Task: estimate the r²SCAN result for tetragonal U2Ir2Sn (100) in P4/mbm (7.6 Å film).
Answer: density of states within about 0.2 eV of the Fermi level 1.073 states/eV per atom, spin polarisation near the Fermi level 61.07 % and largest spin moment on one atom 2.441 μB

Task: estimate the r²SCAN result for a neutral Rh_Pd center (next to 6 Pd and 6 Rh) in trigonal Rh2Pd7 in P-31m (27-atom cell, Pd-rich).
Answer: defect formation energy -0.15 eV

Q: What does MACE-MPA-0 (machine-learned potential) give for a Li_Cd center in tetragonal CdAs2 in I4_122 (1 in 8)?
A: The substitution energy is -0.77 eV.

Task: estimate the r²SCAN result for hexagonal Nb4B2SnGe (11-20) in P-6m2 (8.2 Å film).
Answer: work function 3.95 eV

Task: estimate the PET-MAD-S 1.6 (machine-learned potential) result for monoclinic Pd8BiP3 in Cm (remark: doubtful: the cell and its end members may not have kept one structure).
Answer: energy of mixing from Pd2P and Pd2Bi in the Cmc21 structure -11.43 meV/atom

Task: estimate the HSE06 result for tetragonal Nb5Pd4As4 (110) in I4/m (22.2 Å film).
Answer: calculated band gap 0.00 eV

Q: What does r²SCAN give for orthorhombic Ca4TeSF4 in Cmmm?
A: The volume is 18.2 Å³ per atom.

Task: estimate the HSE06 result for monoclinic Lu2Si2O7 (010) in P2_1/c (5.3 Å film).
Answer: ionization potential 7.45 eV